At the r2SCAN level, Sr2RhCu3Ga4 in P-4m2 shows a reflectance (450 nm) of 60 %, a reflectance (550 nm) of 66 %, a reflectance (633 nm) of 72 % and a reflectance (650 nm) of 72 %.